First-principles data

r2SCAN run on ZrCoGa (#189) finished: transport spin polarisation Pt (negative for minority spin) = 9 %, smallest principal value of the plasma frequency tensor = 2.08 eV, maximum directional plasma frequency ωp,max = 3.15 eV, electron mean free path–resistivity product λρ_0 = 21.7 10⁻¹⁶ Ω m², minimum ρλ over the transport axes = 15.1 10⁻¹⁶ Ω m², highest ρλ among the transport axes = 27.9 10⁻¹⁶ Ω m²
r2SCAN run on Co5Pt4 (I4/mmm) finished: transport spin polarisation Pt (negative for minority spin) = 65 %, smallest principal value of the plasma frequency tensor = 5.41 eV, maximum directional plasma frequency ωp,max = 5.82 eV, electron mean free path–resistivity product λρ_0 = 10.2 10⁻¹⁶ Ω m², minimum ρλ over the transport axes = 8.1 10⁻¹⁶ Ω m², highest ρλ among the transport axes = 11.7 10⁻¹⁶ Ω m²
r2SCAN run on CoAl2 (Fd-3m) finished: transport spin polarisation Pt (negative for minority spin) = 0.00 %, smallest principal value of the plasma frequency tensor = 3.56 eV, maximum directional plasma frequency ωp,max = 3.56 eV, electron mean free path–resistivity product λρ_0 = 14.3 10⁻¹⁶ Ω m², minimum ρλ over the transport axes = 14.3 10⁻¹⁶ Ω m², highest ρλ among the transport axes = 14.3 10⁻¹⁶ Ω m²
r2SCAN run on HfCoGa (P-62m) finished: transport spin polarisation Pt (negative for minority spin) = 11 %, smallest principal value of the plasma frequency tensor = 2.20 eV, maximum directional plasma frequency ωp,max = 3.26 eV, electron mean free path–resistivity product λρ_0 = 21.2 10⁻¹⁶ Ω m², minimum ρλ over the transport axes = 15.8 10⁻¹⁶ Ω m², highest ρλ among the transport axes = 25.5 10⁻¹⁶ Ω m²